First-principles data

1. an In dangling bond (backed by two P and one O) with Si in place of the In near the interface of Al2O3 on In-terminated InP(001), 0.3 Å into the InP from interface 2, the lower cation-terminated (001) face of InP against Al2O3: HISS (remark: one site in one model; a metastable level in HSE06; a nearby site is lower; a lower state of another sort isn't counted; the same calculation in HSE06 missed its lab check) Fermi level position above the InP VBM where the stable charge state changes between 0 and -1 1.49 eV